Fe3N3H2 in Cm; r²SCAN; net spin moment: 0.00 μB per atom
rhombohedral Zn2Sb2Te5 in R-3m, #166; HSEsol; net spin moment: 0.00 μB per atom
monoclinic GdSc3O6 in P21/m, #11; r²SCAN; net spin moment: 0.00 μB per atom
cubic VWCu2 in F-43m, #216; r²SCAN (remark: the magnetic order is undecided); net spin moment: 0.00 μB per atom
monoclinic TiRu2P3 in P21/m, #11; r2SCAN+rVV10; net spin moment: 0.00 μB per atom
hexagonal ZrTa2N2 in P63/mmc, #194; GGA-PBEsol; net spin moment: 0.00 μB per atom
Y2MgCo5Ni4 in Cm; r²SCAN; net spin moment: 0.70 μB per atom
rhombohedral Sn2BiF in R-3m, #166; r2SCAN+rVV10; net spin moment: 0.00 μB per atom
trigonal FeS in P321, #150; r²SCAN; net spin moment: 0.00 μB per atom
trigonal Mn2Fe2Tc2O9 in P-3c1, #165; r²SCAN; net spin moment: 0.00 μB per atom
orthorhombic YThCrCoSi4 in Pmmn, #59; r²SCAN; net spin moment: 0.00 μB per atom
monoclinic Li2Ti2VN5 in C2, #5; r²SCAN; net spin moment: 0.00 μB per atom
Fe3AsO6 in R-3; r2SCAN+U; net spin moment: 0.00 μB per atom
cubic FeO3 in Pm-3m, #221; r²SCAN; net spin moment: 1.12 μB per atom
orthorhombic BaYCuO3 in Pbcm, #57; r²SCAN; net spin moment: 0.00 μB per atom
tetragonal ZnBe2S3 in I-4, #82; r2SCAN+rVV10; net spin moment: 0.00 μB per atom
rhombohedral Mn4GaGe3 in R3, #146; r²SCAN; net spin moment: 0.00 μB per atom
triclinic Ag2Ta2Se5 in P-1, #2; r2SCAN+rVV10; net spin moment: 0.00 μB per atom
CaRuSb2Te6 in P-1; r²SCAN; net spin moment: 0.00 μB per atom
tetragonal ZrTiVMn3 in P4mm, #99; r²SCAN; net spin moment: 0.79 μB per atom
trigonal CoSnNbO6 in P321, #150; r2SCAN+U+rVV10; net spin moment: 0.00 μB per atom
BaCu3Ga5 in P6/mmm; r²SCAN; net spin moment: 0.00 μB per atom
tetragonal Cr4NbW2O14 in P42nm, #102; r2SCAN+U; net spin moment: 0.00 μB per atom
Ba4Lu2O4(O2)3 in C2/m; r²SCAN; net spin moment: 0.00 μB per atom